First-principles data

Calculations on the gas-phase dissociative electron attachment e⁻ + SeCl(NEt2) → SeCl⁻ + NEt2 with PBE0-D3(BJ)//ωB97X-D3(BJ) (remark: not checked against measurements) yield a thermodynamic energy threshold E_thr at 0 K of -0.08 eV.

With CCSD(T)//ωB97X-D3(BJ), we obtain for the gas-phase dissociative electron attachment e⁻ + MgCpCl → MgCp⁻ + Cl (remark: not checked against measurements) a thermodynamic energy threshold E_thr at 0 K of 3.93 eV.

With r2SCAN-D4//ωB97X-D3(BJ), we obtain for the reaction V(NCO)4(g) + e⁻ → V(NCO)3(g) + NCO⁺(g) + 2e⁻ (remark: not checked against measurements; a structure keeps a stray imaginary mode) a thermodynamic energy threshold E_thr at 0 K of 15.37 eV.

Calculations on the gas-phase dissociative ionization e⁻ + GeMe2(CF3) → GeMe2⁺ + CF3 + 2 e⁻ with CCSD(T)//ωB97X-D3(BJ) (remark: not checked against measurements) yield a thermodynamic energy threshold E_thr at 0 K of 10.10 eV.

Calculations on the gas-phase dissociative ionization e⁻ + PtMe3(NH2) → PtMe3⁺ + NH2 + 2 e⁻ with B2GP-PLYP-D3(BJ)//ωB97X-D3(BJ) (remark: not checked against measurements) yield a thermodynamic energy threshold E_thr at 0 K of 9.05 eV.

With r2SCAN-D4//ωB97X-D3(BJ), we obtain for the gas-phase dissociative electron attachment e⁻ + ScH(NMe2)2 → ScH(NMe2)⁻ + NMe2 (remark: not checked against measurements) a thermodynamic energy threshold E_thr at 0 K of 3.02 eV.

With B2GP-PLYP-D3(BJ)//ωB97X-D3(BJ), we obtain for gas-phase dissociative electron capture by [NbF5(thf)] producing [NbF5]⁻ and neutral tetrahydrofuran (thf: tetrahydrofuran) (remark: not checked against measurements) a thermodynamic energy threshold E_thr at 0 K of -0.61 eV.

With PBE0-D3(BJ)//ωB97X-D3(BJ), we obtain for the gas-phase dissociative electron attachment e⁻ + WOCl4(thf) → WOCl3(thf)⁻ + Cl (thf: tetrahydrofuran) (remark: not checked against measurements; a ground state's spin is unsure) a thermodynamic energy threshold E_thr at 0 K of 1.20 eV.